[transition-state theory on optB88-vdW//r²SCAN+rVV10 (no better than guessing on published processes)] pair of bare Ru(0001) and, as its reference, amorphous SiO2 with 4.1 OH/nm², initial uptake of dicarbonyl(cyclopentadienyl)(ethyl)ruthenium after the inhibitor acetylacetone (enol) (100 Pa; a layer with a one-molecule gap in each cell wherever it stays), at 10 Pa precursor (remark: r2SCAN+rVV10 missed its lab check on sticking probabilities; first steps on ideal surfaces, not a film's selectivity; one patch of a glass that a learned potential made; the slab has a lower form; this approach missed its lab check on selectivity; uptake on Ru(0001) may be too high; uptake on SiO2 is rough): log10 of the uptake selectivity for Ru(0001) over SiO2 (ratio of rates) at 150 °C = 1.1, log10 of the uptake selectivity for Ru(0001) over SiO2 (ratio of rates) at 250 °C = 0.5, log10 of the uptake selectivity for Ru(0001) over SiO2 (ratio of rates) at 350 °C = 0.1